According to r2SCAN, the (010) surface of MgCdSeTe (Cc) (13.2 Å film) has an E_surf of 0.36 J m⁻².

At the PBEsol level, a neutral Au vacancy (next to 6 Au and 6 Pt) in Pt4Au5 (I4/mmm) (27-atom cell, Pt-rich) shows a defect formation enthalpy ΔH_f of 1.24 eV.